First-principles data

SnGe7Se5Te2S in Pm
functional: rSCAN
remark: doubtful: it includes the strain energy of another functional's geometry
enthalpy of mixing ΔH_mix from the Pm end members SnGe₇Se₅Te₃ and SnGe₇Se₅S₃: 7.600 meV/atom